{"formula": "Co-Cu-Al compound Co₅Cu₂Al₇", "sg": "Cmmm", "xc": "PET-OMat-S (machine-learned potential)", "remark": "without LO-TO splitting", "ω_max(Γ) [1/cm]": 361}